First-principles data

[transition-state theory on ωB97M-V//r2SCAN+rVV10] amorphous HfO2 with 6.7 OH per nm², HfCl4 adsorbed on a full inhibitor layer of HCOOH (bound by HCOOH + OH* → CHO2* + H2O; 6.7 per nm²), 1.19 nm² cell, gas at 10 Pa (remark: not checked against measurements; one patch of a glass that a learned potential made; with estimated vibrations): log10 of the equilibrium fractional coverage by the intact molecule, ignoring reactions (250 °C) = -2.5
[transition-state theory on optB88-vdW//r2SCAN+rVV10] bare NiSi(010), in the setting Pnma, whose b is the shortest axis, bis(cyclopentadienyl)ruthenium adsorbed, 1.13 nm² cell, gas at 10 Pa (remark: not checked against measurements; the adsorbed molecule has a nearly broken bond; the slab has a lower form): log10 of the equilibrium fractional coverage by the intact molecule, ignoring reactions (250 °C) = 0.0
[transition-state theory on rev-vdW-DF2//r2SCAN+rVV10] methylated a-SiO2 (SiOCH model) with 2.8 Si-CH3 and 1.4 OH per nm², bis(acetylacetonato)dicarbonylruthenium adsorbed on a full inhibitor layer of acetic acid (bound by AcOH + OH* → C2H3O2* + H2O; 0.7 per nm²), 1.45 nm² cell, gas at 10 Pa (remark: not checked against measurements; crowded by its periodic images; one patch of a glass that a learned potential made; the slab may have a lower form; with estimated vibrations): log10 of the equilibrium fractional coverage by the intact molecule, ignoring reactions (250 °C) = -7.2
[transition-state theory on rev-vdW-DF2//r2SCAN+rVV10] Co (0001), bare, MoCl5 adsorbed on a full inhibitor layer of ethanol (bound by EtOH → C2H5O* + ½ H2; 5.4 per nm²), less one molecule per cell,, 1.47 nm² cell, gas at 10 Pa (remark: not checked against measurements; the reference layer relaxed to a lower form; with estimated vibrations): log10 of the equilibrium fractional coverage by the intact molecule, ignoring reactions (400 °C) = 0.0
[transition-state theory on rev-vdW-DF2//r2SCAN+rVV10] Si(100)-2×1 fully covered by H–Si–Si–OH dimers with the same orientation along the row, HfCl4 adsorbed on a full inhibitor layer of (dimethylamino)trimethylsilane (bound by SiMe3(NMe2) + H* → SiC3H9* + C2H7N; 3.4 per nm²), less one molecule per cell,, 1.18 nm² cell, gas at 10 Pa (remark: not checked against measurements; with estimated vibrations): log10 of the equilibrium fractional coverage by the intact molecule, ignoring reactions (250 °C) = -6.3
[transition-state theory on rev-vdW-DF2//r2SCAN+rVV10] bare Si-Co-Si-terminated CoSi2(111) surface, HfCl4 adsorbed on a full inhibitor layer of butanethiol (bound by BuSH → C4H9S* + H*; 3.6 per nm²), less one molecule per cell,, 1.10 nm² cell, gas at 10 Pa (remark: not checked against measurements; with estimated vibrations): log10 of the equilibrium fractional coverage by the intact molecule, ignoring reactions (250 °C) = -8.0
[transition-state theory on r2SCAN+rVV10] a-Si3N4 with an areal density of 4.3 per nm² for NH2 and 4.3 per nm² for NH, tricarbonyl(trimethylenemethane)ruthenium adsorbed on a full inhibitor layer of phenol (bound by phenol → C6H5O* + H*; 1.7 per nm²), less one molecule per cell,, 1.16 nm² cell, gas at 10 Pa (remark: not checked against measurements; one patch of a glass that a learned potential made; the slab has a lower form; with estimated vibrations): log10 of the equilibrium fractional coverage by the intact molecule, ignoring reactions (250 °C) = -7.3
[transition-state theory on optB88-vdW//r2SCAN+rVV10] W (110), bare, MoCl5 adsorbed on a full inhibitor layer of imidazole (bound by imidazole → C3H3N2* + ½ H2; 6.1 per nm²), 1.48 nm² cell, gas at 10 Pa (remark: not checked against measurements; each molecule is taken to wait as the bound ion; the adsorbed precursor is ionized, so this holds only at about one per cell; with estimated vibrations): log10 of the equilibrium fractional coverage by the intact molecule, ignoring reactions (400 °C) = 0.0
[transition-state theory on ωB97M-V//r2SCAN+rVV10] GaN(0001) with 75% of the surface Ga atoms bearing OH and 25% bearing H2O, HfCl4 adsorbed, 1.05 nm² cell, gas at 10 Pa (remark: not checked against measurements; includes a surface proton's move; the polar slab has an unscreened field; the slab has a lower form): log10 of the equilibrium fractional coverage by the intact molecule, ignoring reactions (250 °C) = 0.0
[transition-state theory on rev-vdW-DF2//r2SCAN+rVV10] bare Ru(0001), tetrakis(ethylmethylamido)hafnium adsorbed on a full inhibitor layer of pyridine (bound by pyridine → pyridine*; 2.5 per nm²), 1.57 nm² cell, gas at 10 Pa (remark: not checked against measurements; with estimated vibrations): log10 of the equilibrium fractional coverage by the intact molecule, ignoring reactions (250 °C) = -9.3
[transition-state theory on rev-vdW-DF2//r2SCAN+rVV10] amorphous TiO2 at 4.1 OH·nm⁻² bearing the O-Ru(C6H6)(chd·H)* species left when Ru(C6H6)(chd) reacts with O-H* and the H goes onto the chd ring, H2 adsorbed, 1.46 nm² cell, gas at 10 Pa (remark: not checked against measurements; one patch of a glass that a learned potential made): log10 of the equilibrium fractional coverage by the intact molecule, ignoring reactions (250 °C) = -7.7
[transition-state theory on HSE06-D3(BJ)//r2SCAN+rVV10] native oxide of molybdenum, modeled as amorphous MoO3 with 4.1 OH per nm², H2O adsorbed on a full inhibitor layer of pyridine (bound by pyridine → C5H4N* + H*; 2.0 per nm²), 1.46 nm² cell, gas at 10 Pa (remark: r2SCAN+rVV10 missed its lab check on layers' densities and losses; a structure isn't fully relaxed; its electronic state is in doubt; one patch of a glass that a learned potential made): log10 of the equilibrium fractional coverage by the intact molecule, ignoring reactions (250 °C) = -12.5
[transition-state theory on ωB97M-V//r2SCAN+rVV10] amorphous Al2O3 with 7.2 OH per nm², H2 adsorbed on a full inhibitor layer of butyltrihydroxysilane (bound by Si(nBu)(OH)3 + OH* → SiC4H11O3* + H2O; 3.6 per nm²), 1.11 nm² cell, gas at 10 Pa (remark: r2SCAN+rVV10 missed its lab check on layers' densities and losses; one patch of a glass that a learned potential made; the slab has a lower form): log10 of the equilibrium fractional coverage by the intact molecule, ignoring reactions (250 °C) = -7.4
[transition-state theory on r2SCAN+rVV10] bare Cu(111), bis(N,N'-diisopropylacetamidinato)manganese adsorbed, 1.48 nm² cell, gas at 10 Pa (remark: crowded by its periodic images; the adsorbed molecule has a nearly broken bond): log10 of the equilibrium fractional coverage by the intact molecule, ignoring reactions (250 °C) = 0.0
[transition-state theory on r2SCAN+rVV10] Si0.5Ge0.5(100)-(2×1), with one H on each dimer atom, MoO2Cl2 adsorbed, 1.22 nm² cell, gas at 10 Pa (remark: not checked against measurements; one random arrangement of the alloy): log10 of the equilibrium fractional coverage by the intact molecule, ignoring reactions (250 °C) = -8.9
[transition-state theory on optB88-vdW//r2SCAN+rVV10] clean TiN(100), TiI4 adsorbed on a full inhibitor layer of butanethiol (bound by BuSH → C4H9S* + ½ H2; 5.6 per nm²), less one molecule per cell,, 1.78 nm² cell, gas at 10 Pa (remark: not checked against measurements; the reference layer relaxed to a lower form; with estimated vibrations): log10 of the equilibrium fractional coverage by the intact molecule, ignoring reactions (400 °C) = -9.1
[transition-state theory on rev-vdW-DF2//r2SCAN+rVV10] disordered RuO2 layer on Ru(0001), with 3.8 OH per nm² (a model of ruthenium's native oxide), H2O adsorbed on a full inhibitor layer of aniline (bound by aniline + OH* → C6H6N* + H2O; 3.8 per nm²), 1.57 nm² cell, gas at 10 Pa (remark: r2SCAN+rVV10 missed its lab check on layers' densities and losses; its electronic state is in doubt; one patch of a glass that a learned potential made): log10 of the equilibrium fractional coverage by the intact molecule, ignoring reactions (250 °C) = -3.4
[transition-state theory on r2SCAN+rVV10] amorphous WO3 with 4.1 OH per nm² (a model of tungsten's native oxide), carrying the product of O-H* + Ru(C6H6)(chd) → O-Ru(C6H6)(chd·H)*, H2 adsorbed, 1.46 nm² cell, gas at 10 Pa (remark: not checked against measurements; one patch of a glass that a learned potential made): log10 of the equilibrium fractional coverage by the intact molecule, ignoring reactions (250 °C) = -7.0
[transition-state theory on optB88-vdW//r2SCAN+rVV10] native oxide of Co metal (wurtzite CoO(0001) model, 5.7 bridging OH groups per nm²), H2 adsorbed on a full inhibitor layer of ethanol (bound by EtOH + OH* → C2H5O* + H2O; 5.7 per nm²), 1.40 nm² cell, gas at 10 Pa (remark: r2SCAN+rVV10 missed its lab check on layers' densities and losses; includes a rearrangement of the surface; the reference surface relaxed to a lower form; this method nearly closes the oxide's gap): log10 of the equilibrium fractional coverage by the intact molecule, ignoring reactions (250 °C) = -8.6
[transition-state theory on HSE06-D3(BJ)//r2SCAN+rVV10] amorphous Ta2O5 with 4.7 OH/nm², bis(cyclopentadienyl)dihydridomolybdenum adsorbed, 1.27 nm² cell, gas at 10 Pa (remark: not checked against measurements; one patch of a glass that a learned potential made; the slab has a lower form): log10 of the equilibrium fractional coverage by the intact molecule, ignoring reactions (250 °C) = -0.1
[transition-state theory on rev-vdW-DF2//r2SCAN+rVV10] (2×1)-O/Mo(110) with 1/2 ML of O at 3-fold sites, HfCl4 adsorbed on a full inhibitor layer of butanethiol (bound by BuSH → C4H9S* + ½ H2; 5.0 per nm²), less one molecule per cell,, 1.82 nm² cell, gas at 10 Pa (remark: not checked against measurements; the reference layer relaxed to a lower form; with estimated vibrations): log10 of the equilibrium fractional coverage by the intact molecule, ignoring reactions (250 °C) = -9.8